Task: estimate the r²SCAN result for the Si-H pair (Si on Ru's site and interstitial H) in Ru (P63/mmc) (96-site supercell, 4.46 Å apart, sharing 1 host neighbour, H beside 6 Ru).
Answer: d$_{min}$(H-Ru) 1.92 Å